gaseous AlF(OH), name: fluoro(hydroxo)aluminium by binary-encounter-Bethe (BEB) theory on Hartree-Fock orbitals with an ωB97M-V threshold (remark: this method missed its lab check) -> peak value of the total electron ionisation cross-section Q_ion 5.28 Å²
gaseous Sb(NMe2)3, name: tris(dimethylamido)antimony by binary-encounter-Bethe (BEB) theory on Hartree-Fock orbitals with an ωB97M-V threshold (remark: this method missed its lab check) -> peak value of the total electron ionisation cross-section Q_ion 27.6 Å²
gaseous HfHF3, name: trifluorohydridohafnium by binary-encounter-Bethe (BEB) theory on G0W0 levels//ωB97X-D3(BJ) (remark: not checked against measurements) -> peak value of the total electron ionisation cross-section Q_ion 7.66 Å², electron energy at the ionization cross section maximum 104 eV
gaseous SiHFBr, name: bromofluorosilyl radical by binary-encounter-Bethe (BEB) theory on G0W0 levels//ωB97X-D3(BJ) (remark: this method missed its lab check) -> peak value of the total electron ionisation cross-section Q_ion 8.48 Å²
gaseous GaHBr2, name: dibromohydridogallium by binary-encounter-Bethe (BEB) theory on G0W0 levels//ωB97X-D3(BJ) (remark: this method missed its lab check) -> peak value of the total electron ionisation cross-section Q_ion 11.6 Å²
gaseous SiH3(dmae), name: (2-dimethylaminoethoxy)silane by binary-encounter-Bethe (BEB) theory on G0W0 levels//ωB97X-D3(BJ) (remark: this method missed its lab check) -> peak value of the total electron ionisation cross-section Q_ion 19.8 Å²
gaseous La(SiMe3)Cl2, name: dichloro(trimethylsilyl)lanthanum by binary-encounter-Bethe (BEB) theory on Hartree-Fock orbitals with an ωB97M-V threshold (remark: not checked against measurements) -> peak value of the total electron ionisation cross-section Q_ion 23.5 Å², electron energy at the ionization cross section maximum 68 eV
gaseous SiH2(OEt)2, name: diethoxysilane by binary-encounter-Bethe (BEB) theory on Hartree-Fock orbitals with an ωB97M-V threshold (remark: this method missed its lab check) -> peak value of the total electron ionisation cross-section Q_ion 16.6 Å²
gaseous Cu(nacnac)(NH3), name: ammine(N,N'-dimethyl-2,4-pentanediiminato)copper by binary-encounter-Bethe (BEB) theory on G0W0 levels//ωB97X-D3(BJ) (remark: not checked against measurements) -> peak value of the total electron ionisation cross-section Q_ion 33.9 Å², electron energy at the ionization cross section maximum 78 eV
gaseous Ti(NCO)(NMe2)3, name: tris(dimethylamido)(isocyanato)titanium by binary-encounter-Bethe (BEB) theory on Hartree-Fock orbitals with an ωB97M-V threshold (remark: not checked against measurements) -> peak value of the total electron ionisation cross-section Q_ion 30.7 Å², electron energy at the ionization cross section maximum 79 eV
gaseous Ge(OEt)3, name: triethoxogermanium by binary-encounter-Bethe (BEB) theory on G0W0 levels//ωB97X-D3(BJ) (remark: this method missed its lab check) -> peak value of the total electron ionisation cross-section Q_ion 26.4 Å²
gaseous TaCl(NMe2), name: chloro(dimethylamido)tantalum by binary-encounter-Bethe (BEB) theory on G0W0 levels//ωB97X-D3(BJ) (remark: not checked against measurements; a ground state's spin is unsure; spin-contaminated) -> peak value of the total electron ionisation cross-section Q_ion 18.4 Å², electron energy at the ionization cross section maximum 66 eV